{"compound": "C₆HfSi₅", "space_group": "Pm, #6", "system": "N_C (site 2 of 6), 1/12 substitution", "method": "r2SCAN", "substitution energy E_sub [eV]": -0.3}
{"compound": "GeSi₂", "space_group": "Cm, #8", "system": "Si_Ge⁰ (site 3 of 4), supercell size: 36 atoms", "method": "PBE", "computed largest energy gap near the Fermi level [eV]": 0.434, "computed energy separation between the highest filled and lowest empty states [eV]": 0.434}
{"compound": "C15b Cu₄MgSn", "system": "V_Cu⁰, 24 atoms per supercell, pure elements as reference", "method": "PBEsol", "formation enthalpy [eV]": 1.2}
{"compound": "tantalum disulphide (TaS₂)", "space_group": "R3̄m, #166", "system": "isolated sheet, 1L", "method": "WC", "DOS near E_F (about ±0.2 eV) [states/eV per atom]": 0.494}